Calculated properties

B3N2P [Imm2] ((100) in-plane biaxial strain of +2.4%) was studied in r2SCAN, where its strain energy per atom equals 19.38 meV per atom and its average in-plane stress (σxx + σyy)/2 (tensile > 0) equals 16.45 GPa.
BaAl2O4 [C2] (-2.4% [001] uniaxial strain) was studied in rigid-ion Morse (force field) (remark: doubtful), where its strain energy per atom equals 0.147 meV per atom and its σ (uniaxial, tension positive) equals -0.605 GPa.
BNbO4 [F-43m] ((001) in-plane biaxial strain of +2%) was studied in SevenNet-0 (machine-learned potential), where its strain energy per atom equals 4.728 meV per atom and its average in-plane stress (σxx + σyy)/2 (tensile > 0) equals 2.039 GPa.
tetragonal SrHfO3 [I4/mcm] ((100) in-plane biaxial strain of +3%) was studied in PET-OMat-S (machine-learned potential), where its strain energy per atom equals 23.80 meV per atom and its average in-plane stress (σxx + σyy)/2 (tensile > 0) equals 8.700 GPa.